First-principles data

| Compound | System | Method | IAO charge on Co [e] | Intrinsic atomic orbital (IAO) charge of the NO3 ligand [e] | net charge of the coordinated OH group in the intrinsic atomic orbital basis [e] | Average H2O ligand charge (IAO) [e] | Maximum hydrogen IAO charge [e] | Spin population on Co |
|---|---|---|---|---|---|---|---|---|
| aqueous-phase [Co(NO3)(OH)(H2O)4] | octahedral, quartet, ligand bound by 1 O; ligand, in any protonation state: nitrate | ωB97M-V/SMD//B3LYP-D4 with no outer waters | 1.40 | -0.85 | -0.78 | 0.06 | 0.429 | 2.77 |